Simulation summary

B2GP-PLYP-D3(BJ)//ωB97X-D3(BJ) predicts that the gas-phase dissociative electron attachment e⁻ + Hf(NMe2)3 → Hf(NMe2)2 + NMe2⁻ (remark: not checked against measurements) has a 0 K thermochemical limit for the reaction of 3.33 eV.
ωB97M-V//ωB97X-D3(BJ) gives GeBr(g) + e⁻ → Ge⁻(g) + Br(g) (remark: not checked against measurements) a 0 K thermochemical limit for the reaction of 2.27 eV.
RPBE//r2SCAN+rVV10 gives the removal of one surface atom as MoCl5(g) on Cl-doped monolayer MoS$_{2}$, Cl substituting for S at 11.5 nm⁻² (A = 1.40 nm² per surface cell) (remark: not checked against measurements; an upper bound) a ΔE$_{removal}$ at the most favorable site found, with any ligands drawn from the surface of 5.12 eV.
r²SCAN gives In-doped 4H-SiC (P6₃mc, 1.3×10²¹ cm⁻³, 2.78% of C sites substituted) (neutral dopant in a periodic supercell, hexagonal site with 4 Si neighbors, undoped r2SCAN lattice parameters, 3m site symmetry, without SOC) (remark: not checked against measurements; another form is close in energy, and other methods may prefer it) a calculated mean energy of the majority-spin In p level in the gap (above the valence band edge) of 1.41 eV, a calculated bottom of the majority-spin In p level in the gap (above the valence band edge) of 0.89 eV, a calculated top of the majority-spin In p level in the gap (above the valence band edge) of 2.06 eV, a filling fraction of the majority-spin In p impurity level within the gap of 95 % and a share on In of the majority-spin In p level in the gap of 32 %.
DLPNO-CCSD(T)/CBS//B3LYP-D4 plus ωB97M-V/SMD solvation gives the reaction H3PO4 + Ge(OH)3(NHGeH3) → P(O)(OH)2(OGe(OH)3) + GeH3(NH2) in aqueous solution (undissociated solutes at 1 mol L⁻¹ in pure water, no explicit solvent molecules) (remark: checked against only a few measurements) a G(products) − G(reactants) at 25 °C of -6.6 kJ/mol.
LAK on r2SCAN geometries predicts that an O atom (bonded to 3 In and 1 Ga; 3.14 Å from the defect) at an O vacancy (charge 0; the missing O was bonded to 3 In and 1 Zn; nearest metals In at 1.7 Å, In at 1.8 Å, In at 2.7 Å, Zn at 2.7 Å and In at 3.6 Å) in amorphous oxide with a metal composition of In:Ga:Zn = 5:1:3 (remark: such values missed their lab check; a learned potential made the glass) has a C_Q (e²qQ/h) of ¹⁷O of -1.59 MHz.
PBE0-D3(BJ)//ωB97X-D3(BJ) predicts that the gas-phase dissociative electron attachment e⁻ + TiCp2Me2 → TiCp2Me⁻ + CH3 (remark: not checked against measurements) has a 0 K thermochemical limit for the reaction of 1.28 eV.
r2SCAN-D4//ωB97X-D3(BJ) predicts that gaseous W(PH3) (name: (phosphine)tungsten) (remark: not checked against measurements; a ground state's spin is unsure; the neutral has a lower form) has an electron affinity at the fixed neutral geometry of 0.52 eV and an adiabatic electron affinity EA_ad (anion undergoes rearrangement) of 2.26 eV.
detailed balance with unit sticking on RPBE//rev-vdW-DF2 predicts that MoO$_{2}$Br$_{2}$ on Si-terminated Mo$_{3}$Si(110) (remark: the same calculation in rev-vdW-DF2 missed its lab check on binding energies) has a lg(k$_{des}$/s⁻¹) at T = 200 °C of 5.3, a lg(k$_{des}$/s⁻¹) at T = 300 °C of 7.6 and a lg(k$_{des}$/s⁻¹) at T = 400 °C of 9.2.
DD-r2SCAN gives Hf on Si's site next to interstitial H in α-quartz SiO2 (P3221) (net spin 1 μB at charge 0 and 0 μB at charge -1, in a metastable form at charge 0) (remark: one charge is never the lowest (negative U); one vibration describes it poorly; such values missed their lab check) a dimensionless Huang–Rhys coupling constant S for the defect relaxing in charge state 0 from its charge -1 geometry of 74, an effective phonon energy at charge 0, 0/-1 configuration coordinate of 24 meV, a dimensionless Huang–Rhys coupling constant S for the defect relaxing in charge state -1 from its charge 0 geometry of 56, an effective phonon energy at charge -1, 0/-1 configuration coordinate of 55 meV, an emission linewidth at 0 K for electron capture by the 0 charge state of 0.62 eV and a 0 K emission peak width (FWHM) for capture of a VBM hole by the -1 charge state of 0.67 eV.
LAK on r2SCAN geometries predicts that an O atom (bonded to 2 In and 1 Ga; 1.79 Å from the defect) at an O vacancy holding two H (charge +2; as one H on metal and a hydroxyl; the missing O was bonded to 3 In and 1 Zn; nearest metals In at 2.1 Å, In at 2.1 Å, In at 2.6 Å, Zn at 2.7 Å and Ga at 3.2 Å) in a-InGaZnO$_{4}$ obtained at a quenching rate of 3 K ps⁻¹ (remark: such values missed their lab check; a learned potential made the glass) has a C_Q (e²qQ/h) of ¹⁷O of 2.91 MHz.
r2SCAN+rVV10 predicts that monoclinic (P21/c) Hf0.5Zr0.5O2 with Be on 3.12% of the cation sites and compensating vacancies on 1.56% of the O sites (clamped to the polar phase's (111) plane at -2% biaxial strain, in its own lowest orientation, one quasi-random Zr16Hf15BeO63 cell) (remark: the monoclinic phase is strongly distorted) has an effective coordination number (ECN) of Be of 3.0, a mean bond length around Be of 1.575 Å, an effective coordination number (ECN) of Hf of 6.3, a mean bond length around Hf of 2.112 Å, an effective coordination number (ECN) of Zr of 6.3 and a mean bond length around Zr of 2.125 Å.